Simulation summary

YCuSnSe2S (Cc) (+1.2% biaxial strain in the (100) plane) was studied in r2SCAN, where its lowest optical phonon at the zone centre (negative if imaginary) equals 48.05 cm⁻¹, its mean electronic relative permittivity equals 8.651 and its long-wavelength refractive index (mean over directions) equals 2.941.
CdHg5Te6 (P3m1) (+1.6% uniaxial strain along [0001]) was studied in PBEsol, where its lowest optical phonon at the zone centre (negative if imaginary) equals 15.21 cm⁻¹.
Au3Cu2 (Immm) was studied in PBEsol, where its volume equals 14.8 Å³ per atom.
Within PET-OMAD-S (machine-learned potential), Sr2CdH6 (Fm-3m) is found to have a bulk modulus of 40 GPa.